Simulation summary

Formula  Symmetry  System  Method  Formation enthalpy [eV]
Cd₃HgZn₃S₇  R3m  neutral Zn vacancy (site 3 of 3), 42-atom cell, from the pure elements  SevenNet-l3i5 (machine-learned potential)  3.57